Computed values

At the DFT (r2SCAN) level, tetragonal BeCu₂GeTe₄ in No. 82 shows a net spin moment of 0.0 μB/atom.
At the r²SCAN+U level, RbNiCrF6 in Imma shows an atomic volume of 15 A^3/atom.
According to strained cells' levels (r²SCAN, without spin-orbit coupling), β-InSe has a CBM deformation potential E_def of 4.0 eV.
According to DFT (r2SCAN), Li4MgGa in P6/mmm has a crystallographic density Dx of 1.96 g/cm^3, an energy relative to the most stable decomposition products of 1 meV/atom, a cohesive energy per atom of 1.99 eV per atom and a N(EF) of 0.36 per eV per atom.
According to DFT (r2SCAN), monoclinic La₄C₅Cl₂ in No. 12 has a current spin polarisation (positive for majority spin) of 0.00 %, a smallest principal plasma frequency of 2.14 eV, a max. eigenvalue of the ωp tensor of 2.92 eV, a ρλ product of 30.5 10⁻¹⁶ Ω m², a resistivity × electron MFP, best axis of 25.9 10⁻¹⁶ Ω m² and a resistivity scaling figure of merit ρ0 × λ (worst axis) of 44.6 10⁻¹⁶ Ω m².
At the Boltzmann equation in r²SCAN level, monoclinic SnGa₄O₈ in No. 12 shows an off-diagonal share of the lattice thermal conductivity at 300 K from r2SCAN Boltzmann transport of 2.47 %, a ratio of κL in the most conductive direction to that in the least conductive at 300 K (Boltzmann transport, r²SCAN) of 2.34, a κ_lat along the lowest-conductivity axis (T = 300 K, BTE, r²SCAN) of 8.68 W/mK, a r2SCAN Boltzmann-equation mean phonon linewidth relative to frequency at 300 K of 1.34 % and a direction-averaged lattice contribution to the thermal conductivity at 300 K from Boltzmann transport theory at the r2SCAN level of 13.79 W/mK.
According to DFT (r2SCAN), tetragonal AlPdSc₂ in No. 123 has a shear modulus μ of 45 GPa and a Young's modulus E of 117 GPa.
At the a fit to the RPA's screening (on r²SCAN's bands) level, rhombohedral HgBaO₂ in No. 166 shows an inverse range of the dielectric screening of 1.25 Å⁻¹.
According to r²SCAN+rVV10, the (112) surface of Nb6MoRu in I4/mmm has a surface energy σ of 3.1 J/m^2.
At the DFT (PBEsol) level, cubic InPtLi₂ in No. 216 (wavelength: 532, thickness: 10) shows a lowest plasma energy Ep over electric-field directions of 7.10 eV, a plasma frequency anisotropy ωp,mid/ωp,max along the principal axes of 1, a reflectivity at 532 nm of 70 %, a localized surface plasmon resonance quality factor −ε1/ε2 at 532 nm of 1.56, a CIELAB lightness of 88 and a redness (a*) of 0.00.
At the DFT (r2SCAN) level, Na2CuAs in Cmcm shows a computed E_gap of 0.9 eV.
According to DFT (r2SCAN), tetragonal Co₂YB₂C in No. 139 has a largest local moment of 1.03 μ_B, a μ_0M_s of 0.00 T, a magnitude of the spin polarization at the Fermi level of 0.00 % and a min(E_non-FM) − EFM of -38 meV per magnetic atom.